{"compound": "Al", "space_group": "Fm-3m", "system": "Ru on Al's site next to a vacancy of Al, in the lowest form on its migration path", "method": "r2SCAN meta-GGA", "remark": "a rival form or path lies close; the same calculation in PBEsol missed its lab check", "lowest principal elastic dipole moment (positive sign: defect expands the lattice) [eV]": -7.1, "intermediate eigenvalue of the elastic dipole tensor (positive for lattice expansion) [eV]": -7.1, "largest eigenvalue of the defect force-dipole tensor (positive when the defect expands the lattice) [eV]": -6.4}
{"compound": "β-gallium(III) oxide", "space_group": "C2/m", "system": "Te dopant on an O site, charge-state-specific ground-state geometry", "method": "DD-r²SCAN", "remark": "not checked against measurements", "minimum principal component of the elastic dipole tensor for q = 0 (positive = expansive) [eV]": 25.3, "second-largest principal component of the elastic dipole tensor for charge state 0 (positive if the defect expands the lattice) [eV]": 26.2, "maximum eigenvalue of the elastic dipole tensor P_ij for q = 0 (positive = expansive) [eV]": 36.5}